[r2SCAN on HSE06 geometries] monoclinic HfO2 in P21/c, Lu on Hf's site next to Ti on Hf's site, charge +1, spin 1, about C1 symmetry, nucleus: O with 1 Ti at 1.82 Å, 1 Hf at 2.20 Å and 1 Lu at 2.26 Å, 2.59 Å from the atom with the most spin (remark: in a test radical the isotropic part was over 25% off the all-electron value): isotropic ¹⁷O hyperfine coupling a = -9.00 MHz, axial ¹⁷O hyperfine coupling b (A∥ = a + 2b) = -8.67 MHz
[PBEsol on HSE06 geometries] alpha-alumina, complex formed by a Hf-on-Al substitution and a Zr-on-Al substitution, charge +1, spin 1/2, about C3 symmetry, nucleus: O with 2 Al at 1.86 to 1.87 Å, 1 Hf at 2.13 Å and 1 Zr at 2.18 Å, 2.18 Å from the atom with the most spin, mean of 3 alike: isotropic ¹⁷O hyperfine coupling a = -6.82 MHz, axial ¹⁷O hyperfine coupling b (A∥ = a + 2b) = -5.06 MHz, quadrupole coupling eQVzz/h of ¹⁷O = -2.73 MHz, net spin on the atom (in its Voronoi cell) = 0.052 electrons
[DD-PBE0 on HSE06 geometries] m-zirconia, complex formed by a Ga-on-Zr substitution and a Ge-on-Zr substitution, charge 0, spin 1/2, about C1 symmetry, nucleus: O with 1 Ge at 1.88 Å and 1 Zr at 2.37 Å, with the most spin (remark: a lower, rearranged state exists): isotropic ¹⁷O hyperfine coupling a = -68.7 MHz, axial ¹⁷O hyperfine coupling b (A∥ = a + 2b) = -92.1 MHz, quadrupole coupling eQVzz/h of ¹⁷O = 9.80 MHz, net spin on the atom (in its Voronoi cell) = 0.589 electrons
[HSE] β-gallium oxide, complex formed by a F-on-O substitution and a Fe-on-Ga substitution, charge 0, spin 2, on the O site with 3 Ga at a mean 1.91 Å and the Ga site with 6 O at a mean 2.00 Å, about C1 symmetry, nucleus: O with 2 Ga at 1.80 to 1.90 Å and 1 Fe at 2.06 Å, 2.06 Å from the atom with the most spin: isotropic ¹⁷O hyperfine coupling a = -11.4 MHz, axial ¹⁷O hyperfine coupling b (A∥ = a + 2b) = -1.77 MHz, quadrupole coupling eQVzz/h of ¹⁷O = -4.48 MHz, field-gradient asymmetry η = 0.80, net spin on the atom (in its Voronoi cell) = 0.047 electrons, net s spin on the atom (in its PAW sphere) = 0.005 electrons
[PBEsol on HSE06 geometries] HfZrO4 in Pc, Ga on Hf's site next to a vacancy of O, polar orthorhombic phase, Hf and Zr in alternate (001) planes, charge 0, spin 1/2, on the O site with 2 Hf and 1 Zr at a mean 2.11 Å, about C1 symmetry, nucleus: O with 1 Hf at 2.03 Å, 1 Ga at 2.05 Å and 1 Zr at 2.15 Å, 2.05 Å from the atom with the most spin (remark: this charge is never the stable one): isotropic ¹⁷O hyperfine coupling a = -67.7 MHz, axial ¹⁷O hyperfine coupling b (A∥ = a + 2b) = -11.9 MHz, quadrupole coupling eQVzz/h of ¹⁷O = -2.55 MHz, net spin on the atom (in its Voronoi cell) = 0.093 electrons
[PBEsol on HSE06 geometries] zinc-blende boron nitride, complex formed by an O-on-N substitution and a B-site vacancy, charge +1, spin 3/2, about C3v symmetry, nucleus: O with 3 B at 1.55 Å, part of the defect, 2.81 Å from the atom with the most spin (remark: a state with opposed spins is lower; not HSE06's ground state): isotropic ¹⁷O hyperfine coupling a = -3.11 MHz, axial ¹⁷O hyperfine coupling b (A∥ = a + 2b) = -2.83 MHz, quadrupole coupling eQVzz/h of ¹⁷O = 6.35 MHz, net spin on the atom (in its Voronoi cell) = 0.055 electrons
[PBEsol on HSE06 geometries] cassiterite (tin dioxide), complex formed by an Al-on-Sn substitution and a N-on-O substitution, charge -1, spin 1/2, about C2v symmetry, nucleus: O with 3 Sn at 2.06 to 2.08 Å, 2.99 Å from the atom with the most spin, mean of 4 alike: isotropic ¹⁷O hyperfine coupling a = -0.89 MHz, axial ¹⁷O hyperfine coupling b (A∥ = a + 2b) = -2.47 MHz, quadrupole coupling eQVzz/h of ¹⁷O = 6.35 MHz, net spin on the atom (in its Voronoi cell) = 0.014 electrons
[PBEsol on HSE06 geometries] B1 magnesium oxide, complex formed by a Ti-on-Mg substitution and a H interstitial, charge 0, spin 1/2, about Cs symmetry, nucleus: O with 1 H at 2.01 Å, 5 Mg at 2.01 to 2.26 Å and 1 Ti at 2.15 Å, 2.15 Å from the atom with the most spin, mean of 2 alike: isotropic ¹⁷O hyperfine coupling a = 4.56 MHz, axial ¹⁷O hyperfine coupling b (A∥ = a + 2b) = -3.21 MHz, quadrupole coupling eQVzz/h of ¹⁷O = 1.71 MHz, net spin on the atom (in its Voronoi cell) = 0.015 electrons
[PBEsol on HSE06 geometries] rutile titanium dioxide in #136, complex formed by a Ga-on-Ti substitution and a H interstitial, charge -1, spin 1/2, about C1 symmetry, nucleus: O with 3 Ti at 1.86 to 2.04 Å, 2.04 Å from the atom with the most spin: isotropic ¹⁷O hyperfine coupling a = 3.72 MHz, axial ¹⁷O hyperfine coupling b (A∥ = a + 2b) = -1.76 MHz, net spin on the atom (in its Voronoi cell) = 0.011 electrons
[PBEsol on HSE06 geometries] α-quartz silica, complex formed by a S-on-O substitution and a Sn-on-Si substitution, charge -1, spin 1/2, about C1 symmetry, nucleus: O with 2 Si at 1.60 to 1.62 Å, 4.34 Å from the atom with the most spin: isotropic ¹⁷O hyperfine coupling a = -7.09 MHz, axial ¹⁷O hyperfine coupling b (A∥ = a + 2b) = -1.51 MHz, quadrupole coupling eQVzz/h of ¹⁷O = -4.27 MHz, net spin on the atom (in its Voronoi cell) = 0.010 electrons